compound, space group, case, method, result
Zn₂Hg₂MgTe₅(1 0 0), I4̄m2, slab thickness = 6.7 Å, DFT (PBEsol), surface energy σ 0.28 J m⁻²
monoclinic Pt₃Si, -, -, rev-vdW-DF2, density of states within about 0.4 eV of the Fermi energy 0.338 states/eV per atom